Computed values

1. trigonal CsNO$_2$ (P3$_1$21, No. 152): hybrid DFT (HSE06) formation energy -0.92 eV per atom; vs experimental value: CsNO2 (Pm-3m): formation enthalpy -85 kcal/mol, or -0.921 eV/atom (298 K)